DFT results

Crystal	System	Theory	Isotropic hyperfine parameter A_iso of ¹⁴N [MHz]	Axial part b of the ¹⁴N hyperfine interaction (A∥ = a_iso + 2b) [MHz]	e²Qq/h (¹⁴N) [MHz]	net spin within the atom's Voronoi cell [electrons]
AlN (aluminum nitride)	Al-site Li next to N-site O (LiAl–ON), charge +1, spin 1, about Cs symmetry, nucleus: N with 3 Al at 1.89 to 1.92 Å and 1 Li at 2.17 Å, with the most spin, mean of 2 alike	PBEsol on HSE06 geometries	6.18	12.6	3.96	0.558